DFT (r2SCAN) gives Mn<sub>4</sub>RuGe<sub>3</sub> in P-31m, #162 a magnetic moment of 1.78 μ_B/atom. DFT (r2SCAN) predicts that the (111) surface of Be2C in Fm-3m has a surface energy σ of 1.52 J m-2. DFT (r2SCAN) predicts that CrNi<sub>6</sub>Sn in P4/mmm, #123 has a formation energy from the elements of -0.04 eV atom⁻¹. DFT-PBEsol predicts that Hf<sub>3</sub>Zn<sub>3</sub>N in Fd-3m, #227 has a magnetic moment of 0.00 μ_B/atom. hybrid DFT (HSE06) gives a neutral Se vacancy in BaYAgSe<sub>3</sub> in Cmcm, #63 a net moment change per monovacancy (ΔM<sub>vac</sub>) of 0.00 μB. DFT (r2SCAN) gives Sr<sub>2</sub>MgGa<sub>3</sub> in Cm, #8 a ρ of 4.48 g/cm³, a decomposition energy ΔE<sub>d</sub> (compound minus competing phases) of 52 meV/atom, an atomization energy per atom of 2.74 eV atom⁻¹ and a total DOS at the Fermi energy of 0.37 per eV per atom. DFT (r2SCAN) gives the (001) surface of ZrTiMo in Imma a surface energy σ of 2.17 J m-2. DFT (r2SCAN) predicts that TiTe in P6<sub>3</sub>/mmc, #194 has a ρ of 6.29 g/cm³, a decomposition energy ΔE<sub>d</sub> (compound minus competing phases) of 57 meV/atom, an atomization energy per atom of 4.24 eV atom⁻¹ and a total DOS at the Fermi energy of 0.48 per eV per atom. DFT (r2SCAN) predicts that CaFe<sub>2</sub>I<sub>8</sub> in C2/m, #12 has a K<sub>0</sub> of 5 GPa. DFT (r2SCAN) predicts that a dilute Yb solute in NiIr3 in I4/mmm has a solution energy of Yb of -0.05 eV, an enthalpy of solution of Yb at saturation of 2.13 eV and a ΔV<sub>rel</sub>(Yb) of 7.4 Å3. hybrid DFT (HSE06) gives CdCN2 in I-42d a computed minimum direct energy gap of 4.11 eV and a computed energy gap including spin-orbit interaction of 3.78 eV. DFT (r2SCAN) predicts that a Hf<sub>3</sub>Zr<sub>2</sub>N<sub>4</sub>(3 1 -2) slab in C2/m, #12 has a molecular H<sub>2</sub> adsorption energy (DFT, r2SCAN) of -0.24 eV. DFT (r2SCAN) gives La<sub>2</sub>YO<sub>3</sub> in P-3m1, #164 a computed electronic band gap of 0.00 eV. DFT (r2SCAN) gives SmBi<sub>3</sub>O<sub>6</sub> in Pa-3, #205 a K<sub>0</sub> of 66 GPa. r2SCAN+U gives Mn<sub>3</sub>Cr<sub>2</sub>Si<sub>3</sub>O<sub>12</sub> in Ia-3d, #230 a magnetic moment of 1.05 μ_B/atom. r2SCAN+rVV10 gives Cd<sub>8</sub>Zn<sub>3</sub>TcTe<sub>12</sub> in P1, #1 a formation energy from the elements of -0.40 eV atom⁻¹. hybrid DFT (HSE06) gives BaGa<sub>2</sub>B<sub>2</sub>O<sub>7</sub> in Cmcm, #63 a formation energy from the elements of -2.46 eV atom⁻¹. r2SCAN+U predicts that Fe<sub>9</sub>Ti<sub>7</sub>O<sub>24</sub> in P1, #1 has a K<sub>0</sub> of 189 GPa. DFT (r2SCAN) gives Fe5Co4Ge in C2/m an elongation of the Wulff polyhedron of 1.02, a Wulff shape flatness of 1.05, an average surface energy of the equilibrium crystal shape of 2.45 J m-2, a formation energy ΔE<sub>f</sub> for a 5 nm crystallite of 0.046 eV atom⁻¹ and a particle sphericity from the Wulff construction of 0.96. DFT (r2SCAN) predicts that a Mg<sub>16</sub>Ta<sub>7</sub>NbN<sub>24</sub>(0 1 0) slab in Pm, #6 has a surface energy σ of 1.33 J m-2. r2SCAN+rVV10 predicts that a neutral Te vacancy in Sc<sub>5</sub>SbTe<sub>4</sub> in I4/m, #87 has a net moment change per monovacancy (ΔM<sub>vac</sub>) of 0.00 μB. r2SCAN+rVV10 predicts that a half-Heusler TiNiSb(1 1 1) slab has a surface energy σ of 1.40 J m-2. RPBE predicts that an In<sub>2</sub>Sn<sub>5</sub>Bi<sub>2</sub>(4 0 -1) slab in C2/m, #12 (remark: perhaps lowered by a distortion) has a surface energy σ of 0.16 J m-2. band alignment in G0W0 (on r2SCAN's bands) predicts that the (0001) surface of Ge2As2Se5 in P-3m1 has an ionization energy (G0W0) of 5.46 eV and a G0W0 electron affinity of the most stable surface of 4.78 eV.